Calculated properties

[r2SCAN+rVV10] bare zinc-blende ZnS(110), surface Zn atom (bonded to 3 S; 0.5 Å below the surface's top heavy atom; one of 6 alike): shortest Zn–S bond length = 2.25 Å, Zn-S bond length (max) = 2.27 Å